Computed values

According to r2SCAN+rVV10, Cs3LiCl4 (Amm2) has a D_calc of 3.38 g/cm3, an E_compound − E_competing phases of 62 meV/atom and a cohesion energy of 3.38 eV atom⁻¹.

According to GGA-PBEsol, BaMnFeAs2 (I-4m2) has a D_calc of 6.67 g/cm3 and a N(EF) of 0.49 per eV per atom.

According to r2SCAN+U+rVV10, vanadium(III) bromide (Fddd) has a D_calc of 4.38 g/cm3 and an E_compound − E_competing phases of -57 meV/atom. In experiments on VBr3 (R-3), the density is 4.2 g/cm³ (293 K, pyknometry).

At the r2SCAN+rVV10 level, Cr3TeI7 (P3m1) shows a D_calc of 5.46 g/cm3, an E_compound − E_competing phases of 14 meV/atom and a cohesion energy of 2.78 eV atom⁻¹.

At the r²SCAN level, SmRhIn5 (P4/mmm) shows a D_calc of 8.47 g/cm3, an E_compound − E_competing phases of -28 meV/atom and a N(EF) of 0.30 per eV per atom.

According to r²SCAN, CsAuAs (Cmce) has a D_calc of 6.69 g/cm3, an E_compound − E_competing phases of -43 meV/atom and a cohesion energy of 2.92 eV atom⁻¹.

At the GGA-PBE level, LiCa2Ag (Fm-3m) shows a D_calc of 2.96 g/cm3, an E_compound − E_competing phases of 35 meV/atom, a cohesion energy of 2.15 eV atom⁻¹ and a N(EF) of 0.98 per eV per atom.

According to r²SCAN, LiBO2 (P41212) has a D_calc of 2.87 g/cm3, an E_compound − E_competing phases of 14 meV/atom and a cohesion energy of 5.91 eV atom⁻¹. Experiment gives LiBO2 (P21/c) a density of 2.18 g/cm³.

According to r2SCAN+U, Fe3Cr3O8 (R-3m) has a D_calc of 5.06 g/cm3 and an E_compound − E_competing phases of 23 meV/atom.

According to r²SCAN, UIr2Ge2 (P4/nmm) has a D_calc of 14.21 g/cm3, an E_compound − E_competing phases of -15 meV/atom, a cohesion energy of 6.14 eV atom⁻¹ and a N(EF) of 0.65 per eV per atom.

According to PBE+U, FeF3 (Im-3) has a D_calc of 3.25 g/cm3. As measured, FeF3 (D0_12, R-3c) has a density of 3.52 g/cm³.

At the r²SCAN level, Li2YbSn (Fm-3m) shows a D_calc of 6.32 g/cm3, an E_compound − E_competing phases of -21 meV/atom, a cohesion energy of 2.64 eV atom⁻¹ and a N(EF) of 0.17 per eV per atom.

According to GGA-PBE, EuIr5P3 (Cmcm) has a D_calc of 13.60 g/cm3, an E_compound − E_competing phases of 92 meV/atom, a cohesion energy of 6.03 eV atom⁻¹ and a N(EF) of 0.60 per eV per atom.

According to r²SCAN, LiCaH3 (R-3c) has a D_calc of 1.71 g/cm3, an E_compound − E_competing phases of 24 meV/atom and a cohesion energy of 2.70 eV atom⁻¹.

According to r²SCAN, thallium niobate (I41md) has a D_calc of 7.52 g/cm3, an E_compound − E_competing phases of -33 meV/atom and a cohesion energy of 5.73 eV atom⁻¹.

According to r²SCAN, LaAu2 (P6/mmm) has a D_calc of 12.14 g/cm3, a cohesion energy of 4.48 eV atom⁻¹ and a N(EF) of 0.725 per eV per atom.

At the r²SCAN level, LiV2F7 (P-1) shows a D_calc of 3.74 g/cm3, an E_compound − E_competing phases of 68 meV/atom and a cohesion energy of 4.91 eV atom⁻¹.

At the r2SCAN+rVV10 level, gallium selenide (P-6m2) shows a D_calc of 5.03 g/cm3, an E_compound − E_competing phases of -90 meV/atom and a cohesion energy of 3.54 eV atom⁻¹. In experiments on GaSe (hexagonal), the density is 5.03 g/cm³ (300 K).

At the GGA-PBE level, TaNbAs (Pnma) shows a D_calc of 11.26 g/cm3, an E_compound − E_competing phases of 73 meV/atom, a cohesion energy of 6.44 eV atom⁻¹ and a N(EF) of 0.57 per eV per atom.

At the r2SCAN+rVV10 level, Th2CCl2 (P-3m1) shows a D_calc of 7.51 g/cm3, an E_compound − E_competing phases of -82 meV/atom, a cohesion energy of 6.32 eV atom⁻¹ and a N(EF) of 0.24 per eV per atom.

According to r²SCAN, potassium perrhenate (I-42m) has a D_calc of 4.24 g/cm3, an E_compound − E_competing phases of 46 meV/atom and a cohesion energy of 5.30 eV atom⁻¹. When KReO4 (tetragonal, I41/a) is measured, the density is 4.68 g/cm³.

According to r²SCAN, LiEuF3 (Pm-3m) has a D_calc of 6.43 g/cm3, an E_compound − E_competing phases of 36 meV/atom and a cohesion energy of 4.97 eV atom⁻¹.

According to r2SCAN+U, cobalt metaborate (I-42d) has a D_calc of 4.43 g/cm3 and an E_compound − E_competing phases of 262 meV/atom.

According to r2SCAN+rVV10, Mg3Fe2O4(OH)4 (P-3m1) has a D_calc of 3.36 g/cm3, an E_compound − E_competing phases of 47 meV/atom and a cohesion energy of 4.74 eV atom⁻¹.

According to r²SCAN, BaMn2SbO6 (P1) has a D_calc of 6.14 g/cm3, an E_compound − E_competing phases of 147 meV/atom and a cohesion energy of 4.86 eV atom⁻¹.

At the r²SCAN level, CoSbTe (P213) shows a D_calc of 8.39 g/cm3 and a cohesion energy of 3.32 eV atom⁻¹. Measurements on CoSbTe (marcasite type, Pnnm) find a density of 8.11 g/cm³ (298 K, X-ray density).

According to GGA-PBE, NdTeI (Pmmn) has a D_calc of 4.66 g/cm3 and an E_compound − E_competing phases of 16 meV/atom.

According to r²SCAN, silver antimony selenide (R-3m) has a D_calc of 6.75 g/cm3, an E_compound − E_competing phases of 31 meV/atom and a cohesion energy of 2.83 eV atom⁻¹. Experiment gives AgSbSe2 (R-3m) a density of 6.6 g/cm³ (rhombohedral).

At the GGA-PBE level, CsCrTiCl6 (Imma) shows a D_calc of 2.81 g/cm3, a cohesion energy of 3.59 eV atom⁻¹ and a N(EF) of 0.44 per eV per atom.

According to r²SCAN, SrNi2AlO6 (C2/m) has a D_calc of 4.51 g/cm3, a cohesion energy of 5.23 eV atom⁻¹ and a N(EF) of 0.278 per eV per atom.

At the r²SCAN level, Li3Al2H8(BH4) (P1) shows a D_calc of 0.74 g/cm3 and a cohesion energy of 2.80 eV atom⁻¹.

At the r²SCAN level, SrGeN2 (Pna21) shows a D_calc of 5.29 g/cm3, an E_compound − E_competing phases of 50 meV/atom and a cohesion energy of 4.50 eV atom⁻¹.